Computed values

Task: estimate the r2SCAN result for MgW5Se8 (space group F-43m) (remark: doubtful: the gap is so narrow that the bands may be inverted).
Answer: electron effective mass 0.37 mₑ